Compound, Symmetry, Case, Functional, Result
corundum (aluminium oxide), -, "Ni incorporated on the Al sublattice, charge state -1, 2 unpaired electrons", r²SCAN, distance from Ni to O (the 3 nearest O) 1.97 Å; stretching force constant between Ni and O (the 3 nearest O) 6.9 eV/Å²; distance from Ni to O (the 4th to 6th nearest O) 2.07 Å; stretching force constant between Ni and O (the 4th to 6th nearest O) 3.2 eV/Å²
monoclinic hafnium dioxide, P2₁/c, "Ni interstitial, q = +2", r²SCAN, distance from Ni to O (the 4 nearest O) 1.85 Å; stretching force constant between Ni and O (the 4 nearest O) 12.0 eV/Å²; distance from Ni to Hf (the 2 nearest Hf) 2.51 Å; stretching force constant between Ni and Hf (the 2 nearest Hf) 6.7 eV/Å²